When NiO (Fm-3m) is calculated with r²SCAN (remark: not the ground state), the max. atomic spin moment m_s is 1.669 μ_B. Experimentally, it has an ordered moment of 1.9 μB (for Ni).

We ran PBE+U on BaY2MnO5 (I4/mcm) and found that its max. atomic spin moment m_s is 4.440 μ_B.

When LiMnCO4 (Pnma) is calculated with r²SCAN, the max. atomic spin moment m_s is 3.740 μ_B.

We ran r²SCAN on Ba2RuTaO6 (P4/mmm) and found that its max. atomic spin moment m_s is 0.816 μ_B.